[HSE06-D3(BJ)//r2SCAN+rVV10] a-SiO2 with an OH site density of 4.1 sites/nm², reaction [C4H9O3P]H* + RuO4 → [C4H9O3P]ORuO2(OH)* at a full inhibitor layer of butylphosphonic acid (bound by BuPO3H2 + OH* → PC4H10O3* + H2O; 3.4 per nm²), supercell area of 1.45 nm² (remark: not checked against measurements; its electronic state is in doubt; one patch of a glass that a learned potential made; the slab has a lower form): ETS − E(separated reactants) = 0.59 eV, Ea from the adsorbed state = 1.29 eV
[r2SCAN+rVV10] amorphous SiC:H with a hydrogen content of 42 at.% (simulation cell Si40C44H60), reaction Si-Si + HF → Si-F + H-Si of one molecule with one Si-Si bond, one bond selected for low TS energy, r = 2.4 Å, CN(attacked Si) = 3 C + 1 Si, CN(leaving Si) = 3 C + 1 Si, angles to the bond at the leaving atom 96°, 101° and 118° (remark: barely checked against measurements; the glass is a bond-switching model; other bonds change too; probably about 0.2 eV too low, to judge by coupled cluster on molecules): relative TS energy ΔETS (w.r.t. the gas-phase reactant and guest-free glass) = 0.67 eV, energy barrier relative to the most stable pre-reaction complex at the bond = 1.08 eV
[PBE0-D3(BJ) on r2SCAN+rVV10 geometries] hydrogenated amorphous silicon nitride (a-SiN:H, 20 at.% H, Si44N62H26 supercell), reaction Si-H + HBr → Si-Br + H2 of one molecule with one Si-H bond, lowest obtained in a survey of bonds of the same type (remark: barely checked against measurements; the glass is a bond-switching model; probably about 0.2 eV too low, to judge by coupled cluster on molecules; the molecule may have easier ways to react): relative TS energy ΔETS (w.r.t. the gas-phase reactant and guest-free glass) = 0.72 eV
[r2SCAN+rVV10] Cu2O(100) with 5.6 bridging OH/nm² (model of native copper oxide), reaction [C4H9S]* + Ru(EtCp)2 → EtCp* + [C4H9S]Ru(EtCp) (Ru(EtCp)2 = bis(ethylcyclopentadienyl)ruthenium) at a full inhibitor layer of butanethiol (bound by BuSH + OH* → C4H9S* + H2O; 5.6 per nm²), supercell area of 1.43 nm² (remark: not checked against measurements; a surface atom is drawn up, over an unknown barrier; an inhibitor lifts off the surface, over an unknown barrier; from a constrained structure, not a true saddle): ETS − E(separated reactants) = 5.67 eV
[rev-vdW-DF2//r2SCAN+rVV10] amorphous MoO3 slab with a surface OH density of 4.1 per nm², modeling the native oxide on molybdenum, reaction O-H* + HfCl4 → O-HfCl3* + HCl at a full inhibitor layer of 3-hexyne (bound by hexyne + H* → C6H11*; 2.7 per nm²), less one molecule per cell,, supercell area of 1.46 nm² (remark: not checked against measurements; a surface atom is drawn up, over an unknown barrier; from a constrained structure, not a true saddle; one patch of a glass that a learned potential made; the products lie above the transition state): ETS − E(separated reactants) = -0.63 eV, shift of the transition-state energy by the inhibitor, inhibited less uninhibited surface, each at its best site = -0.14 eV
[rev-vdW-DF2//r2SCAN+rVV10] Cu (111), bare, reaction [C3H7Cl2Si]* + HfCp(NMe2)3 → NMe2* + [C3H7Cl2Si]Hf(C5H5)(NMe2)2* (HfCp(NMe2)3 = (cyclopentadienyl)tris(dimethylamido)hafnium) at a full inhibitor layer of trichloro(propyl)silane (bound by Si(nPr)Cl3 → SiC3H7Cl2* + Cl*; 2.0 per nm²), supercell area of 1.48 nm² (remark: not checked against measurements; an unconfirmed saddle): ETS − E(separated reactants) = 0.92 eV, Ea from the adsorbed state = 1.66 eV
[optB88-vdW//r2SCAN+rVV10] a-HfO2 with an OH site density of 6.7 sites/nm², reaction O-[C3H9Si]* + Hf(NMe2)4 → O-Hf(NMe2)3* + [C3H9Si]NMe2 (Hf(NMe2)4 = tetrakis(dimethylamido)hafnium) at a full inhibitor layer of (dimethylamino)trimethylsilane (bound by SiMe3(NMe2) + H* → SiC3H9* + C2H7N; 2.5 per nm²), less one molecule per cell,, supercell area of 1.19 nm² (remark: not checked against measurements; from a constrained structure, not a true saddle; one patch of a glass that a learned potential made; other bonds change too): ETS − E(separated reactants) = 0.23 eV, Ea from the adsorbed state = 1.55 eV
[optB88-vdW//r2SCAN+rVV10] amorphous Al2O3 with 7.2 OH per nm², reaction [C6H6N]* + WCl5 → Cl* + [C6H6N]WCl4 at a full inhibitor layer of aniline (bound by aniline + OH* → C6H6N* + H2O; 4.5 per nm²), 1.11 nm² cell (remark: not checked against measurements; one patch of a glass that a learned potential made; the slab has a lower form; the top may be a constrained point on the way into the layer): ETS − E(separated reactants) = 1.91 eV, Ea from the adsorbed state = 2.50 eV
[rev-vdW-DF2 on r2SCAN+rVV10 geometries] vitreous As2Se3, reaction As-As + H2O → As-OH + H-As of one molecule with one As-As bond, at one 2.55 Å bond picked as typical, with the attacked As bonded to 2 Se and 1 As, and the leaving As to 2 Se and 1 As at angles of 101° and 103° to the bond (remark: barely checked against measurements; a learned potential made the glass; probably about 0.2 eV too low, to judge by coupled cluster on molecules; the attacked bond doesn't fully break): relative TS energy ΔETS (w.r.t. the gas-phase reactant and guest-free glass) = 1.67 eV, energy barrier relative to the most stable pre-reaction complex at the bond = 2.28 eV
[PBE0-D3(BJ) on r2SCAN+rVV10 geometries] hydrogenated amorphous silicon, with 10% H (modelled as H12Si108), reaction Si-Si + H2O → Si-OH + H-Si of one molecule with one Si-Si bond, at one 2.37 Å bond picked as typical, with the attacked Si bonded to 4 Si, and the leaving Si to 4 Si at angles of 90°, 96° and 116° to the bond (remark: barely checked against measurements; a learned potential made the glass; some cells of the glass have a lower form; probably about 0.2 eV too low, to judge by coupled cluster on molecules; the highest of 2 saddles; a higher saddle may lie on the way): relative TS energy ΔETS (w.r.t. the gas-phase reactant and guest-free glass) = 2.55 eV
[r2SCAN on r2SCAN+rVV10 geometries] borosilicate glass (BSG) with 4 B atoms per 15 Si atoms (Si30B8O72 cell), reaction B-O + NH3 → B-NH2 + H-O of one molecule with one B-O bond, single site picked for low TS energy, d(B–O) = 1.37 Å, attacked B coordination 3 O, leaving O coordination 1 B + 1 Si, ∠B–O–Si = 124° (remark: barely checked against measurements; the glass is a bond-switching model; probably about 0.2 eV too low, to judge by coupled cluster on molecules): relative TS energy ΔETS (w.r.t. the gas-phase reactant and guest-free glass) = 0.51 eV, energy barrier relative to the most stable pre-reaction complex at the bond = 1.34 eV
[r2SCAN+rVV10] glassy phosphosilicate network of composition Si32P4O74 with 0.125 P atoms per Si, reaction P=O + NH3 → P(NH2)-OH of one molecule with one P=O bond, at one 1.45 Å bond picked as typical, with the attacked P bonded to 4 O, and the double bond's O to 1 P (remark: barely checked against measurements; the glass is a bond-switching model; probably about 0.2 eV too low, to judge by coupled cluster on molecules): relative TS energy ΔETS (w.r.t. the gas-phase reactant and guest-free glass) = 1.38 eV, energy barrier relative to the most stable pre-reaction complex at the bond = 1.83 eV
[r2SCAN on r2SCAN+rVV10 geometries] a-SiBCN (8 at.% H, Si28B24N54C8H10 supercell), reaction B-C + HF → B-F + H-C of one molecule with one B-C bond, for one typical 1.61 Å bond joining the target B (neighbors: 2 N, 1 C) to the leaving C (neighbors: 1 B, 3 Si, angles to this bond 102°, 110° and 132°) (remark: barely checked against measurements; the glass is a bond-switching model; this glass's gap and easiest reactions may be those of defects; probably about 0.2 eV too low, to judge by coupled cluster on molecules): relative TS energy ΔETS (w.r.t. the gas-phase reactant and guest-free glass) = 1.44 eV, energy barrier relative to the most stable pre-reaction complex at the bond = 2.02 eV
[rev-vdW-DF2//r2SCAN+rVV10] Ru (0001), bare, reaction [C5H6O2]H* + RuCp2 → [C5H6O2]Ru(C5H5)* + CpH (RuCp2 = bis(cyclopentadienyl)ruthenium) at a full inhibitor layer of acetylacetone (enol) (bound by Hacac → C5H7O2* + ½ H2; 2.5 per nm²), less one molecule per cell,, supercell area of 1.57 nm² (remark: not checked against measurements; from a constrained structure, not a true saddle): ETS − E(separated reactants) = 0.37 eV, Ea from the adsorbed state = 1.03 eV
[r2SCAN+rVV10] pristine (100) surface of TiN, reaction [C4H7O]* + HfCl4 → Cl* + [C4H7O]HfCl3* at a full inhibitor layer of butanal (bound by butanal → C4H7O* + ½ H2; 5.6 per nm²), less one molecule per cell,, supercell area of 1.78 nm² (remark: not checked against measurements; from a constrained structure, not a true saddle; the top may be a constrained point on the way into the layer): ETS − E(separated reactants) = -0.32 eV
[r2SCAN+rVV10] wurtzite-type CoO(0001) surface with a bridging OH coverage of 5.7 nm⁻² (model of the native oxide of Co), reaction O-H* + Hf(OiPr)4 → O-Hf(OiPr)3* + iPrOH (Hf(OiPr)4 = tetraisopropoxohafnium), supercell area of 1.40 nm² (remark: this method missed its lab check on barriers): ETS − E(separated reactants) = -2.53 eV